Calculations on WTiSiN (Pmm2) with PBEsol yield a Poisson's ratio (Hill average) of 0.302, a longitudinal speed of sound in a polycrystal of 6.453 km/s, a transverse speed of sound in a polycrystal of 3.436 km/s and an elastic Debye temperature of 492.2 K.

Calculations on SnGe4C (I-4m2) with LDA (remark: doubtful: the cell is unstable against strain in DFT) yield an elastic constant C44 of 58.74 GPa, a Poisson's ratio (Hill average) of 0.290, a Vickers hardness (empirical estimate) of 6.268 GPa, a longitudinal speed of sound in a polycrystal of 4.846 km/s, a transverse speed of sound in a polycrystal of 2.636 km/s and an elastic Debye temperature of 325.2 K.

With MS2, we obtain for NbPt4 (I4/m) (remark: doubtful: it includes the strain energy of another functional's geometry) a formation energy of -0.54 eV per atom.

With PBEsol, we obtain for CaZrPbO5 (P-1) (under uniaxial strain of +1.2% in the [100] direction) an energy relative to the unstrained cell of 0.850 meV/atom and a uniaxial stress, positive in tension of 1.619 GPa.